Simulation summary

Task: estimate the r2SCAN+D4 result for B4P3Bi (I-42m) (remark: doubtful: it includes the strain energy of another functional's geometry).
Answer: heat of formation -0.08 eV/atom

Task: estimate the MS-PBEl result for La2PdHgSb2O2 (P-4m2) (remark: doubtful: it includes the strain energy of another functional's geometry).
Answer: heat of formation -1.75 eV/atom

Task: estimate the PBEsol result for Mg2Zn2S3Se (P3m1).
Answer: heat of formation -1.06 eV/atom

Q: What does r2SCAN give for PbMoF6 (I4/m)?
A: The heat of formation is -2.63 eV/atom.

Q: What does LDA give for KMnBiCl6 (P312) (ferromagnetic) (remark: doubtful: it relaxed to a cell whose proportions differ from the given one's by over 8%)?
A: The heat of formation is -1.46 eV/atom.

Q: What does r2SCAN-L give for Y2Ge2Te7 (C2/m) (remark: doubtful: it includes the strain energy of another functional's geometry)?
A: The heat of formation is -0.53 eV/atom.

Task: estimate the TPSS result for B2 MgLa (Pm-3m).
Answer: heat of formation -0.11 eV/atom
When it is measured, the formation enthalpy is -17.991 kJ/mol (298 K).

Task: estimate the r2SCAN+D3(BJ) result for InGa3Al4Se8 (P3m1).
Answer: heat of formation -0.74 eV/atom

Task: estimate the MACE-MPA-0 (machine-learned potential) result for Ta2MoOs (Fm-3m).
Answer: heat of formation -0.40 eV/atom

Q: What does r2SCAN give for InYSe2 (C2/c)?
A: The heat of formation is -1.24 eV/atom.

Task: estimate the SevenNet-l3i5 (machine-learned potential) result for Lu5Se4S (I4/mmm).
Answer: heat of formation -1.64 eV/atom

Q: What does RPA@r2SCAN give for RuNiGe2Si2 (R-3m)?
A: The heat of formation is -0.09 eV/atom.

Q: What does rev-vdW-DF2 give for Mo3C2 (Cmcm) (remark: doubtful: it includes the strain energy of another functional's geometry)?
A: The heat of formation is -0.10 eV/atom.
When Mo3C2 (phase not stated) is measured, the formation enthalpy is -64 kJ/mol.

Task: estimate the vdW-DF2 result for Ga3AlPBi3 (Pmm2) (remark: doubtful: it includes the strain energy of another functional's geometry).
Answer: heat of formation -0.03 eV/atom

Task: estimate the MS0 result for magnesium orthogermanate (I4/mmm).
Answer: heat of formation -2.10 eV/atom

Q: What does HSE06 give for lanthanum phosphate (I4_1/a)?
A: The heat of formation is -3.19 eV/atom.
As measured, LaPO4 (monoclinic, P21/c) has a formation enthalpy of -1912.5 kJ/mol (298 K).

Q: What does vdW-DF-cx give for PbHg2Zn3Se6 (Pmm2) (remark: doubtful: it includes the strain energy of another functional's geometry)?
A: The heat of formation is -0.40 eV/atom.

Task: estimate the r2SCAN+SOC result for Hf3Pd2In3 (P-62m).
Answer: heat of formation -0.51 eV/atom

Q: What does PET-MAD-S 1.6 (machine-learned potential) give for La6Bi3PTe2 (C2/m)?
A: The heat of formation is -1.59 eV/atom.

Task: estimate the BEEF-vdW result for Nb2Ir2In (P4/mbm).
Answer: heat of formation -0.37 eV/atom

Task: estimate the HSE06 result for Cs2NiIClBr2 (Pm).
Answer: heat of formation -1.44 eV/atom

Task: estimate the MACE-MPA-0 (machine-learned potential) result for CsNaMgCdBi2 (Pmm2).
Answer: heat of formation -0.36 eV/atom

Task: estimate the PBEsol result for Rb5RhSO2 (P4/mmm).
Answer: heat of formation -0.93 eV/atom

Task: estimate the r2SCAN result for La3Au2Pb4 (C2/m).
Answer: heat of formation -0.71 eV/atom